Simulation summary

* N2O on Cl-precovered Rh(111) (6.0 Cl/nm²), simulation cell of 1.01 nm² in the surface plane: rev-vdW-DF2 net Bader charge on the adsorbate -0.08 e, work function change on adsorption 0.00 eV, highest harmonic wavenumber of the adsorbate 2315 cm-1
* GaMe3 adsorbed on Ir(111), with a quarter layer of O in fcc hollows (2×2), coverage 0.98 per nm², intact: r2SCAN+rVV10 (remark: at best metastable, as a reacted form is lower in r2SCAN+rVV10) net Bader charge on the adsorbate 0.07 e, work function change on adsorption -0.30 eV
* cyclo[CH2CH2CHCHCH] adsorbed on Al-terminated Al3Ta(110): rev-vdW-DF2 net Bader charge on the adsorbate -0.83 e, work function change on adsorption (one adsorbate per 1.4 nm²) -0.17 eV, highest harmonic wavenumber of the adsorbate 3064 cm-1
* CNH on the (110) surface of tungsten: rev-vdW-DF2 net Bader charge on the adsorbate -1.32 e, work function change on adsorption (one adsorbate per 1.14 nm²) -0.34 eV, highest harmonic wavenumber of the adsorbate 3273 cm-1
* SiMe3(NEt2) adsorbed on hydroxylated α-Al2O3(0001), with 15.3 bridging OH per nm², undissociated, 0.73 molecules/nm²: r2SCAN+rVV10 net Bader charge on the adsorbate 0.01 e, vacuum level shift on adsorption -0.05 eV
* SiH2CH3 on the (110) surface of molybdenum: rev-vdW-DF2 net Bader charge on the adsorbate -0.47 e, work function change on adsorption (one adsorbate per 1.12 nm²) -0.41 eV, highest harmonic wavenumber of the adsorbate 3034 cm-1
* C2H5 adsorbed on Si-terminated CoSi2(111): rev-vdW-DF2 net Bader charge on the adsorbate -0.57 e, work function change on adsorption (one adsorbate per 1.12 nm²) -0.28 eV, highest harmonic wavenumber of the adsorbate 2996 cm-1
* SiH2(NHtBu)2 adsorbed on Si(111), with one H on each top Si atom, undissociated, 0.65 molecules/nm²: r2SCAN+rVV10 net Bader charge on the adsorbate 0.00 e, vacuum level shift on adsorption -0.26 eV
* atomic H adsorbed on α-cristobalite SiO2(101) with 4.9 Cl per nm², coverage of 0.61 nm⁻²: r2SCAN+rVV10 net Bader charge on the adsorbate 0.01 e, vacuum level shift on adsorption 0.01 eV, magnitude of the adsorbate's Hirshfeld spin moment 0.91 μB
* atomic Si on Ru(10-15): rev-vdW-DF2 net Bader charge on the adsorbate 0.29 e, work function change on adsorption (one adsorbate per 1.35 nm²) 0.04 eV, highest harmonic wavenumber of the adsorbate 294 cm-1
* cyclo-CH2CHCHCHCHCH_ads at the N/Ti-terminated TiN(100) surface: rev-vdW-DF2 net Bader charge on the adsorbate -0.58 e, work function change on adsorption (one adsorbate per 1.07 nm²) 0.17 eV, highest harmonic wavenumber of the adsorbate 3068 cm-1
* EtSH adsorbed on amorphous Si3N4 with 4.3 NH2 and 4.3 NH per nm², undissociated, 0.86 molecules/nm²: r2SCAN+rVV10 (remark: one small patch, and a learned potential made the glass; the surface is metastable, as it has a lower form) net Bader charge on the adsorbate -0.03 e, vacuum level shift on adsorption 0.21 eV
* atomic N adsorbed on Si-terminated tetragonal MoSi2(112) precovered with 9.7 N per nm², simulation cell of 1.24 nm² in the surface plane: rev-vdW-DF2 (remark: the surface itself rearranges; the layer rearranges into a lower form than its reference; the layer has a lower arrangement that the search missed; may include a further rebuilding of the surface) net Bader charge on the adsorbate -2.02 e, work function change on adsorption 0.08 eV, highest harmonic wavenumber of the adsorbate 863 cm-1
* SiH3 on the (111) surface of copper: rev-vdW-DF2 net Bader charge on the adsorbate -0.01 e, work function change on adsorption (one adsorbate per 0.9 nm²) -0.15 eV, highest harmonic wavenumber of the adsorbate 2109 cm-1
* Al(CH3CH(CH2)CH3)(CH2CHCH2) adsorbed on Al/Co-terminated CoAl(110): rev-vdW-DF2 net Bader charge on the adsorbate 0.33 e, work function change on adsorption (one adsorbate per 0.91 nm²) -0.73 eV, highest harmonic wavenumber of the adsorbate 3047 cm-1
* AlH2(N(CH3)3) adsorbed on Al/Ni-terminated NiAl(110): rev-vdW-DF2 net Bader charge on the adsorbate 0.69 e, work function change on adsorption (one adsorbate per 0.94 nm²) -1.64 eV, highest harmonic wavenumber of the adsorbate 3050 cm-1